Simulation summary

crystal & symmetry & case & functional & overall reaction energy per atom removed [eV] \\
\hline
solid AlF$_{3}$ & R-3c & etch reaction AlF3(s) + 3 Hacnac(g) → Al(acnac)3(g) + 3 HF(g) (acnac = 4-iminopent-2-en-2-olate) & r2SCAN+rVV10 & 3.00 \\